Calculated properties

CdMg4S3Se2 (R3m) was studied in DFT-r2SCAN, where its ρ equals 3.136 g/cm3, its average nearest-neighbor distance equals 2.487 angstrom, its cell parameter a equals 4.115 angstrom, its c-axis lattice parameter equals 50.24 angstrom and its mean distance between the magnesium site and the 4 closest atoms equals 2.512 angstrom. Within DFT-PBEsol, Ga2AlBN4 (Pm) ((001) biaxial strain, ε = -3%) is found to have a cell volume per atom of 9.2 A^3/atom. Within DFT-PBE, Sc2InAlN4 (P2/m) (-1.5% biaxial strain in the (001) plane, other dimensions held) is found to have a calculated band gap of 1.34 eV. CdCuF3 (P2/m) was studied in DFT-PBE (remark: without LO-TO splitting), where its ω_max(Γ) equals 521 cm-1. An atomically thin sheet of GeSe was studied in DFT (LDA) (remark: doubtful), where its VBM depth below vacuum equals 5.69 eV. MgZnHfSnO6 (R3) (under uniaxial strain of +2.4% in the [0001] direction) was studied in DFT-r2SCAN, where its cell parameter a equals 5.216 angstrom, its c-axis lattice parameter equals 14.57 angstrom, its ρ equals 7.006 g/cm3, its average nearest-neighbor distance equals 2.014 angstrom, its smallest first-neighbour distance of magnesium equals 2.032 angstrom and its d_max from Mg to its first coordination shell equals 2.183 angstrom. Sn3Se4Te2 (P-3m1) ((0001) biaxial strain, ε = -2%) was studied in PBE+D3(BJ), where its strain energy equals 6.484 meV/atom and its average of the two in-plane principal stresses (tension taken as positive) equals -1.956 GPa. Within PET-MAD-S 1.6 (machine-learned potential), KAgH2O2 (Amm2) (at a pressure of 6 GPa) (remark: doubtful: it relaxed to a cell whose proportions differ from the given one's by over 8%) is found to have a cell volume per atom of 11.1 A^3/atom. KTlBr2 (P-3m1) was studied in DFT (LDA), where its harmonic average of the effective mass of holes over crystal directions equals 0.834 m₀, its G_VRH equals 7.78 GPa, its E_VRH equals 20.96 GPa, its elastic modulus C11 equals 26.73 GPa and its elastic modulus C12 equals 19.16 GPa. ZnIn2SiO6 (P4/mmm) was studied in DFT-PBEsol, where its E_form equals -1.38 eV per atom. L10 MnGa (P4/mmm) (at a pressure of 6 GPa) was studied in DFT-PBE, where its cell parameter a equals 2.688 angstrom, its c-axis lattice parameter equals 3.587 angstrom, its ρ equals 7.985 g/cm3, its average nearest-neighbor distance equals 2.613 angstrom, its smallest first-neighbour distance of gallium equals 2.613 angstrom and its d_max from Ga to its first coordination shell equals 2.688 angstrom. GaAlAsP (Pmm2) was studied in DFT-PBEsol, where its static relative permittivity equals 12.5. Within PBE+U, Li3MnB3O7 (P-1) is found to have a cell volume per atom of 10.2 A^3/atom. Within PET-OMat-S+D3(BJ) (machine-learned potential), Rb2GeSnIBr5 (Pmmm) is found to have a cell volume per atom of 37.3 A^3/atom. c-In2O3 was studied in DFT-r2SCAN, where its calculated band gap equals 1.42 eV. As measured, it has a band gap of 2.8 eV (cubic). Within DFT-PBEsol, AlGaB2N4 (Amm2) is found to have a calculated band gap of 2.99 eV.